Computed values

reaction NiCl* → Ni* + Cl* on Al/Ni-terminated NiAl(110) precovered with 7.5 AlCl per nm², surface cell area 0.94 nm² by optB88-vdW//rev-vdW-DF2 (remark: this method puts whole depositions too far uphill; the layer rearranges into a higher form than its reference, and a lower one may exist; an adsorbed state may be short-lived) -> reaction energy at infinite separation of the adsorbed species -0.45 eV
ligand-loss step on Al/Sc-terminated Al₃Sc(111) (Sc(CH₃C(CH₂)CH₃)Br₂* → ScBr₂* + CH₃C(CH₂)CH₃*) by optB88-vdW//rev-vdW-DF2 (remark: this method puts whole depositions too far uphill) -> reaction energy at infinite separation of the adsorbed species 0.44 eV
CHCCHCCCHCO(a) → CHCCHCCCH(a) + CO(a) on the ruthenium (10-11) surface by r2SCAN+rVV10//rev-vdW-DF2 (remark: not checked against measurements) -> reaction energy at infinite separation of the adsorbed species -0.30 eV
surface reaction TiBr* → Ti* + Br* on the N/Ti-terminated TiN(100) surface by r2SCAN+rVV10//rev-vdW-DF2 (remark: this method puts whole depositions too far uphill) -> reaction energy at infinite separation of the adsorbed species 1.23 eV
clean molybdenum (110) surface, reaction Si(nBu)(OH)3 → Si(nBu)(OH)2* + OH* (Si(nBu)(OH)3 = butyltrihydroxysilane), 1.12 nm² supercell by r2SCAN+rVV10 (remark: not checked against measurements) -> energy of the adsorbed products relative to the separated reactants, with surface annealing -2.58 eV
dissociation of adsorbed SiF₃CH₃ into adsorbed CH₃ and SiF₃ on the Si-terminated Mo₃Si(110) surface by rev-vdW-DF2 (remark: not checked against measurements) -> reaction energy at infinite separation of the adsorbed species -0.25 eV
Si(100)-(2×1), with one F on each dimer atom, etch step (*Si)2SiF2 + H(g) → (*Si)SiHF2 + *Si• (H• breaking the Si-Si back bond; once the site has reacted with 1 F2), 1.18 nm² cell by HSE06-D3(BJ)//r2SCAN+rVV10 with a ωB97M-V cluster correction (remark: not checked against measurements) -> energy of the product relative to the separated reactants -1.25 eV
clean tungsten (110) surface, reaction Ru(dmpd)2 → C14H21Ru* + H* (by C-H scission; Ru(dmpd)2 = bis(2,4-dimethylpentadienyl)ruthenium), 1.13 nm² supercell by RPBE//r2SCAN+rVV10 (remark: not checked against measurements) -> energy of the adsorbed products relative to the separated reactants, with surface annealing -1.73 eV
a-WO₃ with 4.1 OH/nm² (W native oxide model), reaction O-H* + Hf(NMe2)4 → O-Hf(NMe2)3* + HNMe2 (Hf(NMe2)4 = tetrakis(dimethylamido)hafnium) at a full inhibitor layer of trimethoxy(propyl)silane (bound by Si(nPr)(OMe)3 + H* → SiC5H13O2* + CH4O; 2.0 per nm²), less one molecule per cell,, 1.46 nm² supercell by optB88-vdW//r2SCAN+rVV10 (remark: not checked against measurements; one patch of a glass that a learned potential made) -> ΔE_rxn (separated reactants → adsorbed products) -2.22 eV, reaction energy to the fully separated products, referenced to the separated reactants -1.56 eV
the reaction Ir(C2H4)* → Ir* + C2H4* on Al/Ir-terminated IrAl(110) by optB88-vdW//rev-vdW-DF2 (remark: this method puts whole depositions too far uphill) -> reaction energy at infinite separation of the adsorbed species 0.43 eV
OH-terminated amorphous SiO₂ (4.1 OH nm⁻²), reaction O-H* + Ru(chd)(CO)3 → O-Ru(CO)3(chd·H)* (Ru(chd)(CO)3 = tricarbonyl(1,3-cyclohexadiene)ruthenium) at a full inhibitor layer of acetic acid (bound by AcOH + OH* → C2H3O2* + H2O; 3.4 per nm²), less one molecule per cell,, 1.45 nm² supercell by ωB97M-V//r2SCAN+rVV10 (remark: not checked against measurements; one patch of a glass that a learned potential made; the slab has a lower form) -> ΔE_rxn (separated reactants → adsorbed products) -0.04 eV
the reaction C2H2* → CHC* + H* on Al-terminated θ-CuAl2(001) by optB88-vdW//rev-vdW-DF2 (remark: not checked against measurements; the surface itself rearranges) -> reaction energy at infinite separation of the adsorbed species 0.78 eV
reaction Ir(cod)(Cp)* + O* → Ir(cyclo[CCHCHCHCH])(cod)* + OH* on Ir(111), cod: 1,5-cyclooctadiene by optB88-vdW//rev-vdW-DF2 (remark: this method puts whole depositions too far uphill) -> reaction energy at infinite separation of the adsorbed species -2.40 eV
amorphous Al2O3 with 7.2 OH per nm², reaction WOCl4 → WOCl3* + Cl* (with one of the surface's O pulled off it and onto the W in the product's settled form), 1.11 nm² cell by HSE06-D3(BJ)//r2SCAN+rVV10 (remark: not checked against measurements; one patch of a glass that a learned potential made; other bonds change too; the slab has a lower form) -> energy of the adsorbed products relative to the separated reactants, with surface annealing -2.49 eV
Si-H/NH-terminated β-Si₃N₄(0001) (6.0 and 6.0 nm⁻², respectively), reaction Si-H* + SiMe3(NMe2) → Si-SiMe3* + HNMe2 (SiMe3(NMe2) = (dimethylamino)trimethylsilane), 1.50 nm² supercell by rev-vdW-DF2//r2SCAN+rVV10 (remark: not checked against measurements) -> ΔE_rxn (separated reactants → adsorbed products) 0.11 eV, reaction energy to the fully separated products, referenced to the separated reactants 0.52 eV, product desorption energy 0.41 eV
reaction Ti(CH3)2(Cp)* → Ti(CH3)2* + (Cp)* on Si-terminated C54-TiSi2(111) by rev-vdW-DF2 (remark: this method puts whole depositions too far uphill; the surface itself rearranges) -> reaction energy at infinite separation of the adsorbed species 0.45 eV
amorphous Si₃₆N₂₂C₂₈H₅₄ (SiCN:H, [H] = 39 at.%), reaction Si-CH3 + H2O → Si-OH + CH4 of one molecule with one Si-CH3 bond, attack on Si (linked to 1 H, 3 C) with C leaving (linked to 3 H, 1 Si, at 105°/113°/114° to the breaking bond), for one representative linkage of 1.87 Å by r2SCAN on r2SCAN+rVV10 geometries (remark: the same calculation in r2SCAN+rVV10 missed its lab check on reaction energies; the glass is a bond-switching model) -> reaction energy (relative to the gas-phase molecule and pristine glass, by-product in the gas phase, negative if exothermic) -1.34 eV
Si₀.₅Ge₀.₅(100)-(2×1):H (one H per dimer atom), etch step H(g) → H (on the site's neighbour Si), with none of the surface's bonds parted (the first reaction of H• near the Si-Si back bond of (*Si)2SiH2; once the site has reacted with 1 H2), at a site with one Si that starts bonded to Si at 2.35, Si at 2.36, Si at 2.39 and Ge at 2.41 Å, 1.22 nm² cell by r2SCAN+rVV10 (remark: not checked against measurements; one random arrangement of the alloy) -> energy change on forming the product from the separated reactants -0.80 eV
clean rutile TiO₂(110) surface, etch step HCl(g) → Cl (on 1 Ti) + H (on 1 O) (HCl splitting its H-Cl bond, starting over Ti and O), 1.15 nm² surface cell by RPBE//r2SCAN+rVV10 (remark: not checked against measurements; sensitive to the slab's thickness) -> energy of the product relative to the separated reactants -0.72 eV
SiH₃CH₃* dissociation to SiH₂CH₃* + H* on Si-terminated IrSi(011) (cell axes ordered b < a < c) by r2SCAN+rVV10//rev-vdW-DF2 (remark: not checked against measurements) -> reaction energy at infinite separation of the adsorbed species -1.88 eV
bare CoSi₂(111) slab with a Si-Co-Si top trilayer, reaction SiMe3(NMe2) → C5H14NSi* + H* (by C-H scission; SiMe3(NMe2) = (dimethylamino)trimethylsilane), 1.10 nm² supercell by RPBE//r2SCAN+rVV10 (remark: not checked against measurements) -> ΔE_rxn (separated reactants → adsorbed products) 0.30 eV
clean cobalt (0001) surface, reaction CoCp2 → Co(C5H5)* + C5H5* (CoCp2 = bis(cyclopentadienyl)cobalt), 0.84 nm² supercell by RPBE//r2SCAN+rVV10 (remark: not checked against measurements) -> ΔE_rxn (separated reactants → adsorbed products) -0.66 eV
AlN(0001) with θ(NH₂) = 0.75 and θ(NH₃) = 0.25 per top-layer Al atom, reaction N-H* + Ru(EtCp)(NC4H4) → N-Ru(NC4H4)* + EtCpH (Ru(EtCp)(NC4H4) = (ethylcyclopentadienyl)(pyrrolyl)ruthenium), 1.00 nm² supercell by rev-vdW-DF2//r2SCAN+rVV10 (remark: not checked against measurements; a structure isn't fully relaxed; the polar slab has an unscreened field) -> reaction energy to the fully separated products, referenced to the separated reactants 2.48 eV, product desorption energy 2.54 eV
reaction of surface-bound TiCl₂ with one hydrogen adatom to yield TiCl and HCl, both adsorbed, on the Si-terminated (210) face of TiSi (b axis shortest, a axis longest) by r2SCAN+rVV10//rev-vdW-DF2 (remark: this method puts whole depositions too far uphill) -> reaction energy at infinite separation of the adsorbed species 2.29 eV
a-Si₂N₂O with NH₂, OH and NH surface densities of 1.7, 3.4 and 3.4 nm⁻², reaction NH2* + BuSH → SBu* + NH3 (BuSH = butanethiol), 1.18 nm² supercell by r2SCAN+rVV10 (remark: not checked against measurements; its edge-sharing tetrahedra may be unusually reactive; one patch of a glass that a learned potential made; the slab has a lower form) -> reaction energy to the fully separated products, referenced to the separated reactants -0.24 eV
pristine RuAl(110) surface, etch step HCl(g) → Cl (on 2 Ru) + H (on 2 Ru) (HCl breaking its H-Cl bond), 1.00 nm² surface cell by rev-vdW-DF2//r2SCAN+rVV10 (remark: not checked against measurements; a state may be no true minimum; its electronic state is in doubt; r2SCAN+rVV10's magnetism here may be an artefact) -> energy of the product relative to the separated reactants -2.09 eV
reaction Si2* → 2 Si* on Si-terminated tetragonal WSi2(112) by RPBE//rev-vdW-DF2 (remark: not checked against measurements; the surface itself rearranges) -> reaction energy at infinite separation of the adsorbed species 0.16 eV
loss of one H atom from adsorbed SiH₂Cl to the Rh(211) surface, leaving SiHCl* and H* by RPBE//rev-vdW-DF2 (remark: not checked against measurements; a bond is so stretched that an adsorbate may be little more than its pieces) -> reaction energy at infinite separation of the adsorbed species -0.32 eV
organosilicate glass (SiCOH) with two methyl groups to three Si (modelled as Si27C18O45H54), reaction Si-CH3 + H2S → Si-SH + CH4 of one molecule with one Si-CH3 bond, at one 1.84 Å bond picked for a low transition state, with the attacked Si bonded to 3 O and 1 C, and the leaving C to 3 H and 1 Si at angles of 109°, 112° and 112° to the bond by PBE0-D3(BJ) on r2SCAN+rVV10 geometries (remark: the same calculation in r2SCAN+rVV10 missed its lab check on reaction energies; the glass is a bond-switching model) -> reaction energy (relative to the gas-phase molecule and pristine glass, by-product in the gas phase, negative if exothermic) -0.74 eV
reaction Al(N(CH3)2)* + H* → Al* + HN(CH3)2* on Al-terminated γ-TiAl(110) by r2SCAN+rVV10//rev-vdW-DF2 (remark: this method puts whole depositions too far uphill; the slab's lower magnetic state isn't used) -> reaction energy at infinite separation of the adsorbed species 0.89 eV
formation of CN* and H* from adsorbed CNH on (010)-oriented ScSi with Sc/Si surface termination (Miller indices for c < a < b) by optB88-vdW//rev-vdW-DF2 (remark: not checked against measurements; the program warned about an electronic state) -> reaction energy at infinite separation of the adsorbed species -0.70 eV
CH₃NC(CH₃)(O)NCH₃* decomposition to Me-amd* and O* over Cu(111), Me-amd: N,N'-dimethylacetamidinate by rev-vdW-DF2 (remark: not checked against measurements) -> reaction energy at infinite separation of the adsorbed species -1.17 eV